When the 119Sn Mössbauer spectrum of trigonal ScTi3Sn2N2 in P3m1 is calculated with DFT (r2SCAN), the average Mössbauer isomer shift (IS) referenced to CaSnO3 or SnO2 is 2.04 mm/s.

We ran DFT (r2SCAN) on the 119Sn Mössbauer spectrum of orthorhombic Ca3Sn5 in Cmcm and found that its average Mössbauer isomer shift (IS) referenced to CaSnO3 or SnO2 is 2.28 mm/s.

When the 119Sn Mössbauer spectrum of LaZn2Sn2 in Cmcm is calculated with DFT (r2SCAN), the average Mössbauer isomer shift (IS) referenced to CaSnO3 or SnO2 is 2.22 mm/s.

When the 119Sn Mössbauer spectrum of orthorhombic La2CePt3Sn3 in Amm2 is calculated with DFT (r2SCAN), the average Mössbauer isomer shift (IS) referenced to CaSnO3 or SnO2 is 1.83 mm/s.

When the 119Sn Mössbauer spectrum of orthorhombic Sr3RhSn2 in Pnma is calculated with DFT (r2SCAN), the average Mössbauer isomer shift (IS) referenced to CaSnO3 or SnO2 is 1.96 mm/s.

We ran DFT (r2SCAN) on the 119Sn Mössbauer spectrum of trigonal Ca9Sn3N2 in P-3m1 and found that its average Mössbauer isomer shift (IS) referenced to CaSnO3 or SnO2 is 1.79 mm/s.

When the 119Sn Mössbauer spectrum of monoclinic BaPbSn2Se4 in P2/m is calculated with r2SCAN+rVV10, the average Mössbauer isomer shift (IS) referenced to CaSnO3 or SnO2 is 3.90 mm/s.

When the 119Sn Mössbauer spectrum of orthorhombic Ti5FeSn3 in Pbcm is calculated with DFT (r2SCAN), the average Mössbauer isomer shift (IS) referenced to CaSnO3 or SnO2 is 1.69 mm/s.

We ran DFT (r2SCAN) on the 119Sn Mössbauer spectrum of SrPd5Sn3 in Cmcm and found that its average Mössbauer isomer shift (IS) referenced to CaSnO3 or SnO2 is 1.75 mm/s.

When the 119Sn Mössbauer spectrum of tetragonal Ba3Sn4 in P42/mnm is calculated with DFT (r2SCAN), the average Mössbauer isomer shift (IS) referenced to CaSnO3 or SnO2 is 2.14 mm/s.

We ran DFT (r2SCAN) on the 119Sn Mössbauer spectrum of orthorhombic YSn5 in Pmmn and found that its average Mössbauer isomer shift (IS) referenced to CaSnO3 or SnO2 is 2.52 mm/s.

We ran DFT (r2SCAN) on the 119Sn Mössbauer spectrum of monoclinic BaAu4Sn4 in C2/m and found that its average Mössbauer isomer shift (IS) referenced to CaSnO3 or SnO2 is 2.29 mm/s.

When the 119Sn Mössbauer spectrum of rhombohedral Rh2CuSn4 in R-3m is calculated with DFT (r2SCAN), the average Mössbauer isomer shift (IS) referenced to CaSnO3 or SnO2 is 1.89 mm/s.

When the 119Sn Mössbauer spectrum of triclinic Sn2Si2O7 in P-1 is calculated with DFT (r2SCAN), the average Mössbauer isomer shift (IS) referenced to CaSnO3 or SnO2 is 1.94 mm/s.

We ran r2SCAN+rVV10 on the 119Sn Mössbauer spectrum of AuSn3Se4 in I4/mmm and found that its average Mössbauer isomer shift (IS) referenced to CaSnO3 or SnO2 is 3.39 mm/s.

When the 119Sn Mössbauer spectrum of tetragonal CeMgSn2 in I-42m is calculated with DFT (r2SCAN), the average Mössbauer isomer shift (IS) referenced to CaSnO3 or SnO2 is 2.08 mm/s.

We ran DFT (r2SCAN) on the 119Sn Mössbauer spectrum of cubic Ir3Sn7 in Im-3m and found that its average Mössbauer isomer shift (IS) referenced to CaSnO3 or SnO2 is 1.92 mm/s.

We ran DFT (r2SCAN) on the 119Sn Mössbauer spectrum of tetragonal La8Sn5Te in I-4 and found that its average Mössbauer isomer shift (IS) referenced to CaSnO3 or SnO2 is 1.91 mm/s.

We ran DFT (r2SCAN) on the 119Sn Mössbauer spectrum of orthorhombic La2Rh4Sn3 in Cmce and found that its average Mössbauer isomer shift (IS) referenced to CaSnO3 or SnO2 is 1.64 mm/s.

We ran DFT (r2SCAN) on the 119Sn Mössbauer spectrum of orthorhombic Ca3Ag6Sn5 in Immm and found that its average Mössbauer isomer shift (IS) referenced to CaSnO3 or SnO2 is 1.95 mm/s.

We ran DFT (r2SCAN) on the 119Sn Mössbauer spectrum of monoclinic Sr2InSn4 in P21/m and found that its average Mössbauer isomer shift (IS) referenced to CaSnO3 or SnO2 is 2.31 mm/s.

We ran DFT (r2SCAN) on the 119Sn Mössbauer spectrum of monoclinic CsK3Mg2Sn2 in Pm and found that its average Mössbauer isomer shift (IS) referenced to CaSnO3 or SnO2 is 2.08 mm/s.

When the 119Sn Mössbauer spectrum of monoclinic Sr3Ag2Sn4 in C2/m is calculated with DFT (r2SCAN), the average Mössbauer isomer shift (IS) referenced to CaSnO3 or SnO2 is 1.94 mm/s.

We ran DFT (r2SCAN) on the 119Sn Mössbauer spectrum of orthorhombic BaYSn3 in Cmcm and found that its average Mössbauer isomer shift (IS) referenced to CaSnO3 or SnO2 is 2.13 mm/s.

We ran DFT (r2SCAN) on the 119Sn Mössbauer spectrum of monoclinic Cd2Sn3O8 in C2/m and found that its average Mössbauer isomer shift (IS) referenced to CaSnO3 or SnO2 is 0.23 mm/s.

When the 119Sn Mössbauer spectrum of Ba2Rh3Sn5 in Ibam is calculated with DFT (r2SCAN), the average Mössbauer isomer shift (IS) referenced to CaSnO3 or SnO2 is 1.98 mm/s.

When the 119Sn Mössbauer spectrum of monoclinic BaRh2Sn2 in P21/c is calculated with DFT (r2SCAN), the average Mössbauer isomer shift (IS) referenced to CaSnO3 or SnO2 is 1.85 mm/s.

We ran DFT (r2SCAN) on the 119Sn Mössbauer spectrum of orthorhombic HfRh2Sn2 in Pmmn and found that its average Mössbauer isomer shift (IS) referenced to CaSnO3 or SnO2 is 1.64 mm/s.

We ran DFT (r2SCAN) on the 119Sn Mössbauer spectrum of orthorhombic Ca4RhSn8 in Pmm2 and found that its average Mössbauer isomer shift (IS) referenced to CaSnO3 or SnO2 is 2.26 mm/s.

When the 119Sn Mössbauer spectrum of Pd4Au2Sn in P1 is calculated with DFT (r2SCAN), the average Mössbauer isomer shift (IS) referenced to CaSnO3 or SnO2 is 1.67 mm/s.

We ran DFT (r2SCAN) on the 119Sn Mössbauer spectrum of rhombohedral Rh2ZnSn4 in R-3m and found that its average Mössbauer isomer shift (IS) referenced to CaSnO3 or SnO2 is 1.88 mm/s.

When the 119Sn Mössbauer spectrum of Sr3CaSn12 in P4/mmm is calculated with DFT (r2SCAN), the average Mössbauer isomer shift (IS) referenced to CaSnO3 or SnO2 is 2.61 mm/s.